Computed values

compound, case, method, remark, d(C–H) [Å], d(C–C) [Å], d(C–P) [Å], Δz above the uppermost heavy atom of the adsorbate-free surface [Å]
"dehydrated a-SiO2 surface carrying free OH groups (1.4 per nm²) alongside strained, exposed Si atoms", "C atom (bonded to 2 H, C and P) of intact adsorbed BuPO3H2, coverage 0.69 per nm²", r2SCAN+rVV10, "one small patch, and a learned potential made the glass; the surface is metastable, as it has a lower form; at best metastable, as a reacted form is lower", 1.09, 1.54, 1.76, 1.9